LAK ΔSCF on r²SCAN geometries gives a Ga atom (neighbours O at 1.79, 1.84 and 1.85 Å; H at 1.60 Å; nearest metal Ga at 2.98 Å; 1.6 Å from the defect) at an O vacancy holding one H (charge +1; as H on metal; the missing O was bonded to 2 In and 1 Ga; nearest metals Ga at 1.7 Å, In at 2.1 Å, In at 2.8 Å, Ga at 3.1 Å and Ga at 3.2 Å) in amorphous In-Ga oxide (In:Ga = 1:1) (remark: not checked against measurements; a learned potential made the glass; without the cell's charged background, about 0.2 eV higher per unit of positive charge) a XPS chemical shift ΔE_b of the Ga 2p level relative to its mean in the defect-free film of 0.27 eV.

LAK ΔSCF on r²SCAN geometries gives a Ga atom (with a share of the trapped electrons; neighbours O at 1.81, 1.85 and 1.89 Å; nearest metal Zn at 2.59 Å; 1.56 Å from the defect) at an O vacancy (charge 0; the missing O was bonded to 1 In, 1 Ga and 1 Zn; nearest metals Ga at 1.6 Å, In at 1.8 Å, Zn at 1.9 Å, Zn at 3.1 Å and Zn at 3.1 Å) in low-density amorphous InGaZnO4 (5.53 g/cm³) (remark: not checked against measurements; a learned potential made the glass; includes a lasting rearrangement of the glass) a XPS chemical shift ΔE_b of the Ga 2p level relative to its mean in the defect-free film of -0.64 eV.

r²SCAN ΔSCF predicts that a Ga atom (neighbours O at 1.83, 1.84 and 1.87 Å; H at 1.64 Å; nearest metal Ga at 3.18 Å; 1.64 Å from the defect) at an O vacancy holding one H (charge +1; as H on metal; the missing O was bonded to 2 In and 2 Ga; nearest metals Ga at 1.8 Å, Ga at 2.1 Å, In at 2.5 Å, In at 2.5 Å and Zn at 3.2 Å) in a-InGaZnO (In:Ga:Zn = 4:2:3) (remark: not checked against measurements; a learned potential made the glass; without the cell's charged background, about 0.2 eV higher per unit of positive charge) has a XPS chemical shift ΔE_b of the Ga 2p level relative to its mean in the defect-free film of 0.23 eV.

r²SCAN ΔSCF predicts that a Ga atom (neighbours O at 1.79, 1.80, 1.85 and 1.89 Å; nearest metal Ga at 2.90 Å; 2.4 Å from the defect) at interstitial H (charge +1; as a hydroxyl; nearest metals Ga at 2.4 Å, In at 2.6 Å, In at 2.7 Å, In at 2.9 Å and In at 3.0 Å) in a-InGaZnO (In:Ga:Zn = 1:2:1) (remark: not checked against measurements; a learned potential made the glass; without the cell's charged background, about 0.2 eV higher per unit of positive charge) has a XPS chemical shift ΔE_b of the Ga 2p level relative to its mean in the defect-free film of 0.07 eV.

LAK ΔSCF on r²SCAN geometries gives a Ga atom (with a share of the trapped electrons; neighbours O at 1.86, 1.91 and 1.97 Å; nearest metal Ga at 2.44 Å; 1.61 Å from the defect) at an O vacancy holding one H (charge -1; as H on metal; the missing O was bonded to 3 Ga; nearest metals Ga at 1.5 Å, Ga at 1.6 Å, Ga at 2.1 Å, Ga at 2.7 Å and Ga at 3.4 Å) in a-InGaZnO (In:Ga:Zn = 1:4:1) (remark: not checked against measurements; a learned potential made the glass; metals trap two of the electrons, and in HSE06 such forms are almost never as stable as charge +1; without the cell's charged background, about 0.2 eV higher per unit of positive charge) a XPS chemical shift ΔE_b of the Ga 2p level relative to its mean in the defect-free film of -1.05 eV.

r²SCAN ΔSCF gives a Ga substitutional on In paired with the O vacancy (Ga_{In}–V_{O}) in bixbyite indium sesquioxide (charge +2, on the In site with 6 O at 2.13 to 2.23 Å, atom: Ga with 5 O at 1.88 to 2.09 Å, part of the defect) (remark: such values missed their lab check, which had only other elements) a Ga 2p binding energy minus that of gallium substituting for indium in charge state 0 of 0.79 eV, an initial-state Ga 2p binding-energy shift with respect to the Ga_In defect with charge 0 of 0.82 eV and a final-state component of the Ga 2p CLS (vs. Ga_In with q = 0) of -0.03 eV.

LAK ΔSCF on r²SCAN geometries gives a Ga atom (neighbours O at 1.83, 1.87 and 1.92 Å; H at 1.60 Å; nearest metal In at 2.97 Å; 1.6 Å from the defect) at an O vacancy holding one H (charge +1; as H on metal; the missing O was bonded to 1 In, 1 Ga and 1 Zn; nearest metals Ga at 1.8 Å, In at 2.3 Å, Zn at 2.6 Å, Ga at 3.3 Å and Zn at 3.5 Å) in a-InGaZnO (In:Ga:Zn = 2:1:1) (remark: not checked against measurements; a learned potential made the glass; without the cell's charged background, about 0.2 eV higher per unit of positive charge) a XPS chemical shift ΔE_b of the Ga 2p level relative to its mean in the defect-free film of 0.37 eV.

PBEsol ΔSCF on HSE06 geometries predicts that a Ga atom (bonded to 4 O at 1.83 to 1.88 Å; 3.0 Å into the amorphous InGaZn4O7 from the interface) in a stack of non-crystalline Al2O3 layer over a non-crystalline InGaZn4O7 underlayer (remark: atoms' shifts narrowly missed their lab check; one small model of the interface) has a ΔE_B(Ga 2p) referenced to the average line position inside the a-InGaZn4O7 layer of 0.13 eV, an initial-state Ga 2p core-level shift with respect to the average line position inside the a-InGaZn4O7 of 0.13 eV and a screening contribution to the Ga 2p binding energy shift relative to the average in the amorphous InGaZn4O7 interior of 0.00 eV.

HSE06 ΔSCF on r²SCAN geometries gives a Ga atom (with a share of the trapped electrons; neighbours O at 1.91, 1.92 and 1.96 Å; nearest metal Ga at 2.57 Å; 1.44 Å from the defect) at an O vacancy (charge 0; the missing O was bonded to 3 Ga; nearest metals Ga at 1.4 Å, Ga at 1.5 Å, Ga at 2.3 Å, Ga at 2.7 Å and Ga at 3.4 Å) in amorphous indium gallium oxide with an atomic In:Ga ratio of 1:5 (remark: not checked against measurements; a learned potential made the glass; includes a lasting rearrangement of the glass) a XPS chemical shift ΔE_b of the Ga 2p level relative to its mean in the defect-free film of 0.04 eV.

r²SCAN ΔSCF gives a Ga atom (neighbours O at 1.85, 1.87, 1.89 and 1.90 Å; nearest metal In at 3.01 Å) in a-InGaZnO (In:Ga:Zn = 3:2:1) (quenched structure 2, no defects) (remark: not checked against measurements; a learned potential made the glass) a XPS chemical shift ΔE_b of the Ga 2p level relative to its mean in the defect-free film of 0.76 eV.

HSE06 ΔSCF on r²SCAN geometries gives a Ga atom (with a share of the trapped electrons; neighbours O at 1.84, 1.84 and 1.94 Å; nearest metal In at 2.70 Å; 3.44 Å from the defect) at interstitial H (charge -1; as a hydroxyl; nearest metals In at 2.6 Å, In at 2.8 Å, Ga at 2.9 Å, Ga at 3.0 Å and Ga at 3.4 Å) in amorphous indium gallium oxide with an atomic In:Ga ratio of 1:2 (remark: not checked against measurements; a learned potential made the glass; metals trap two of the electrons, and in HSE06 such forms are almost never as stable as charge +1; without the cell's charged background, about 0.2 eV higher per unit of positive charge) a XPS chemical shift ΔE_b of the Ga 2p level relative to its mean in the defect-free film of -0.41 eV.

HSE06 ΔSCF gives a Ga atom (bonded to 1 H at 1.83 Å and 4 N at 1.99 to 2.04 Å; bonded to the added H; 6.1 Å into the Al0.25Ga0.75N from the interface at the N face (000-1) of GaN) at interstitial H (charge -1; 5.4 Å into the Al0.25Ga0.75N from the interface at the N face (000-1) of GaN) in a stack of Al0.25Ga0.75N grown pseudomorphically on GaN(0001) (remark: atoms' shifts narrowly missed their lab check; one small model of the interface; the alloy is an ordered stand-in) a Ga 2p binding energy shift with respect to the same atom without the defect of -0.71 eV.

r²SCAN ΔSCF predicts that a Ga atom (neighbours O at 1.94, 1.97, 2.00, 2.02, 2.06 and 2.20 Å; nearest metal Zn at 2.87 Å) in amorphous In-Ga-Zn oxide (In:Ga:Zn = 5:1:3) (defect-free, quenched sample 4) (remark: not checked against measurements; a learned potential made the glass) has a XPS chemical shift ΔE_b of the Ga 2p level relative to its mean in the defect-free film of -0.19 eV.

LAK ΔSCF on r²SCAN geometries gives a Ga atom (with a share of the trapped electrons; neighbours O at 1.85, 1.90 and 1.91 Å; nearest metal Ga at 2.37 Å; 4.1 Å from the defect) at an O vacancy holding one H (charge -1; as H on metal; the missing O was bonded to 1 Ga and 3 Zn; nearest metals Ga at 1.8 Å, Zn at 1.9 Å, Zn at 2.2 Å, Zn at 2.6 Å and Zn at 3.3 Å) in a-InGaZnO (In:Ga:Zn = 1:3:6) (remark: not checked against measurements; a learned potential made the glass; metals trap two of the electrons, and in HSE06 such forms are almost never as stable as charge +1; without the cell's charged background, about 0.2 eV higher per unit of positive charge) a XPS chemical shift ΔE_b of the Ga 2p level relative to its mean in the defect-free film of -0.31 eV.

r²SCAN ΔSCF gives a Ga atom (neighbours O at 1.87, 1.90, 1.93, 1.97 and 2.18 Å; nearest metal In at 2.94 Å; 2.25 Å from the defect) at interstitial H (charge +1; as a hydroxyl; nearest metals Ga at 2.3 Å, Zn at 2.4 Å, Zn at 2.5 Å, Zn at 2.6 Å and In at 3.1 Å) in a-InGaZnO (In:Ga:Zn = 1:1:2) (remark: not checked against measurements; a learned potential made the glass; without the cell's charged background, about 0.2 eV higher per unit of positive charge) a XPS chemical shift ΔE_b of the Ga 2p level relative to its mean in the defect-free film of 0.19 eV.

r²SCAN ΔSCF predicts that a Ga atom (neighbours O at 1.87, 1.91, 1.91 and 2.00 Å; H at 1.74 Å; nearest metal Ga at 2.86 Å; 1.74 Å from the defect) at an O vacancy holding one H (charge +1; as H on metal; the missing O was bonded to 3 Ga; nearest metals Ga at 1.8 Å, Ga at 1.9 Å, Ga at 2.4 Å, Ga at 3.3 Å and Ga at 3.6 Å) in glassy Ga2O3 (remark: not checked against measurements; a learned potential made the glass; without the cell's charged background, about 0.2 eV higher per unit of positive charge) has a XPS chemical shift ΔE_b of the Ga 2p level relative to its mean in the defect-free film of 0.34 eV.